DFT results

At the hybrid DFT (HSE06) level, rhombohedral BiAlO3 (space group R3c) shows a volume of 11.1 Å³ per atom.
At the r2SCAN+rVV10 level, C2O4Sn (space group C2/c) (-0.5% equibiaxial strain in (001)) shows an energy relative to the unstrained cell of 0.250 meV/atom and a mean in-plane stress, positive in tension of -0.259 GPa.
At the TPSS level, Ag2Al7Ca2La (space group R-3m) (remark: doubtful: it includes the strain energy of another functional's geometry) shows a formation energy of -0.35 eV per atom.
According to r2SCAN-L, Ge2NiRuSr (space group I-4m2) has a formation energy of -0.51 eV per atom.
According to DFT (r2SCAN), ordered Mg0.25Cd0.25Hg0.5Se (space group P-1) (+2.4% equibiaxial strain in (010)) has a lattice constant a of 4.734 Å, a lattice constant b of 6.939 Å, a lattice constant c of 13.77 Å, a density of 6.404 g/cm³, a mean distance to the nearest neighbour of 2.530 Å and a shortest distance from Hg to its first shell of neighbours of 2.494 Å.
According to DFT (r2SCAN), Cl3CsTa (space group P63/mmc) (remark: doubtful: a missing or small moment may come from starting with too little spin, or none) has a density of states within about 0.2 eV of the Fermi level of 0.309 states/eV per atom.
At the hybrid DFT (HSE06) level, RuTa2 (space group C2/m) (under uniaxial strain of -2.4% in the [100] direction) shows a density of states within about 0.2 eV of the Fermi level of 0.515 states/eV per atom, an energy relative to the unstrained cell of 7.235 meV/atom and a uniaxial stress, positive in tension of -5.440 GPa.
According to MS2, V2W7 (space group P-3m1) has a calculated band gap of 0.00 eV.
At the TASK level, ordered Ga0.8Al0.2P (space group I-4m2) (P = 1.5 GPa) shows a calculated band gap of 2.32 eV.
According to MS-B86bl, MnRhNiIn (space group Pmmm) has a net magnetic moment of 1.18 μB per atom.
According to PBEsol+DMFT, CuO5Sr4 (space group I4/m) has a largest lasting moment of a d shell in the paramagnet of 0.953 μB and a largest instantaneous moment of a d shell of 0.979 μB.
According to DFT (r2SCAN), As2La2Pd (space group P63/mmc) has a reflectance at 589 nm of 36.60 %, a refractive index at 589 nm of 3.128, an extinction coefficient at 589 nm of 1.641, a refractive index at 193 nm of 1.810 and an extinction coefficient at 193 nm of 2.149.
At the rVV10 level, C14H20CuF12N2O2 (space group P2/c) shows a net magnetic moment of 0.02 μB per atom.
At the MACE-MPA-0 (machine-learned potential) level, Hg2V (space group I4/mmm) shows a volume of 19.7 Å³ per atom.
According to DFT (LDA), SnTi6Zn (space group P4/mmm) (under uniaxial strain of -2% in the [001] direction) has a density of states within about 0.4 eV of the Fermi level of 1.367 states/eV per atom.
At the DFT (PBEsol) level, BiInZr4 (space group Cmmm) (+1% equibiaxial strain in (100)) shows a volume of 22.6 Å³ per atom.
According to hybrid DFT (HSE06), AgCu3Ru2 (space group Amm2) (remark: without LO-TO splitting) has a highest zone-center phonon frequency of 222 cm⁻¹.
According to hybrid DFT (HSE06), ordered Ta0.5Nb0.5Co2 (space group P-3m1) has a net magnetic moment of 1.59 μB per atom.
According to MACE-MPA-0 (machine-learned potential), Ge2MgS2Te (space group P-3m1) has a lowest optical phonon at the zone centre (negative if imaginary) of -51.20 cm⁻¹.
At the DFT (PBEsol) level, Li3SSe3V (space group R3m) shows a lowest optical phonon at the zone centre (negative if imaginary) of 44.62 cm⁻¹, a mean electronic relative permittivity of 3.629 and a long-wavelength refractive index (mean over directions) of 1.905.
At the hybrid DFT (HSE06) level, CdSe4TiZn (space group I-4) shows a formation energy of -0.87 eV per atom.
According to DFT (PBEsol), Rb2MgGeS4 (space group I-42m) has a mean electron effective mass of 0.74 electron masses.
At the DFT (PBEsol) level, Ag4CuMo3 (space group P2/m) shows a density of states within about 0.2 eV of the Fermi level of 0.786 states/eV per atom.
According to DFT (LDA), AgClGa2S3 (space group Cm) (remark: doubtful) has a hole mass (harmonic mean over directions) of 0.937 m_e.
At the PET-MAD-S 1.6 (machine-learned potential) level, Si (space group C2/m) (+2.4% biaxial strain in the (010) plane) shows an energy relative to the unstrained cell of 14.27 meV/atom and a mean in-plane stress, positive in tension of 4.332 GPa.
At the DFT (LDA) level, Hg6S4SeTe (space group P3m1) (under uniaxial strain of -2% in the [11-20] direction) shows an energy relative to the unstrained cell of 1.252 meV/atom and a uniaxial stress, positive in tension of -0.815 GPa.
According to v2-sregTM, AlMnPd2 (space group I4/mmm) has a calculated band gap of 0.00 eV.
According to DFT (r2SCAN), Hf8Ni (space group I4/mmm) has a volume of 20.6 Å³ per atom.
At the rVV10 level, C12H12Cl4N2Pt (space group P-1) shows a mean electron effective mass of 0.92 electron masses.
At the AM05 level, rutile O2V (applied [110]–[001] shear of +3.38%) shows a density of states within about 0.2 eV of the Fermi level of 0.539 states/eV per atom, a spin polarisation near the Fermi level of 84.04 % and a largest spin moment on one atom of 1.026 μB.
At the DFT (PBEsol) level, BaSrPb4O6 (space group Amm2) shows a mean electron effective mass of 0.35 electron masses.
At the HLE17 level, C7H7IO4 (space group P-1) shows a calculated band gap of 2.78 eV.